Simulation summary

HSE06 hybrid DFT run on β-Si3N4 (P63/m), Ge on Si's site, charge -1, spin 1/2, about Cs symmetry, nucleus: Si with 4 N at 1.71 to 1.74 Å, 5.88 Å from the atom with the most spin, mean of 2 alike (remark: this charge is never the stable one; the isotropic part lacks core polarization) finished: smallest-magnitude principal value of the ²⁹Si hyperfine tensor = -13.4 MHz, ²⁹Si hyperfine parameter A2 (principal values ordered by magnitude) = -13.4 MHz, ²⁹Si principal hyperfine coupling constant of largest magnitude = -15.6 MHz
HSE06 hybrid DFT run on diamond cubic Si (Fd-3m), Al on Si's site next to interstitial Cr, charge 0, spin 5/2, about C3v symmetry, nucleus: Si with 4 Si at 2.32 to 2.36 Å, 4.83 Å from the atom with the most spin, mean of 3 alike (remark: the isotropic part lacks core polarization) finished: smallest-magnitude principal value of the ²⁹Si hyperfine tensor = -4.88 MHz, ²⁹Si hyperfine parameter A2 (principal values ordered by magnitude) = -4.90 MHz, ²⁹Si principal hyperfine coupling constant of largest magnitude = -5.75 MHz
HSE06 hybrid DFT run on 3C-SiC, interstitial C, 3C polytype, charge 0, spin 1, about D2d symmetry, nucleus: Si with 4 C at 1.78 to 1.89 Å, 1.78 Å from the atom with the most spin, mean of 4 alike (remark: the isotropic part lacks core polarization) finished: smallest-magnitude principal value of the ²⁹Si hyperfine tensor = -43.4 MHz, ²⁹Si hyperfine parameter A2 (principal values ordered by magnitude) = -43.8 MHz, ²⁹Si principal hyperfine coupling constant of largest magnitude = -56.2 MHz
HSE06 hybrid DFT run on Si₂N₂O (Cmc2₁), defect pair of a C dopant on a N site and the O vacancy, charge +2, spin 1/2, about C1 symmetry, nucleus: Si with 1 O at 1.62 Å, 2 N at 1.72 Å and 1 C at 1.81 Å, 1.81 Å from the atom with the most spin (remark: the isotropic part lacks core polarization) finished: smallest-magnitude principal value of the ²⁹Si hyperfine tensor = 33.6 MHz, ²⁹Si hyperfine parameter A2 (principal values ordered by magnitude) = 35.9 MHz, ²⁹Si principal hyperfine coupling constant of largest magnitude = 37.4 MHz
HSE06 hybrid DFT run on low quartz (SiO₂), defect pair of the Si vacancy and a H interstitial defect, charge 0, spin 1/2, about C1 symmetry, nucleus: Si with 4 O at 1.60 to 1.61 Å, 4.09 Å from the atom with the most spin (remark: the isotropic part lacks core polarization) finished: smallest-magnitude principal value of the ²⁹Si hyperfine tensor = -0.10 MHz, ²⁹Si hyperfine parameter A2 (principal values ordered by magnitude) = -0.12 MHz, ²⁹Si principal hyperfine coupling constant of largest magnitude = -0.83 MHz
HSE06 hybrid DFT run on zinc-blende SiGe (F-43m), vacancy of Si, an ordered alloy, charge +1, spin 1/2, about C3v symmetry, nucleus: Si with 4 Ge at 2.40 to 2.41 Å, 6.11 Å from the atom with the most spin, mean of 3 alike (remark: sensitive to the k-mesh; the isotropic part lacks core polarization) finished: smallest-magnitude principal value of the ²⁹Si hyperfine tensor = -8.03 MHz, ²⁹Si hyperfine parameter A2 (principal values ordered by magnitude) = -8.48 MHz, ²⁹Si principal hyperfine coupling constant of largest magnitude = -15.0 MHz